vapor-phase conversion of RhCl(CO)2 and GeH4 into RhH(CO)2 and GeH3Cl by exchange of ligands | ωB97X-D3(BJ) | distance between the newly bonded Rh and H atoms in the first product: 1.52 Å | Mayer's bond order for the new rhodium-hydrogen bond in the first-listed product: 0.92 | q_Hirshfeld(Rh) in product 1: 0.08 e | length of the newly formed Ge–Cl bond in the second product: 2.15 Å | Ge–Cl Mayer bond order in the second product (new bond): 1.01 | q(Ge) (Hirshfeld, second product): 0.33 e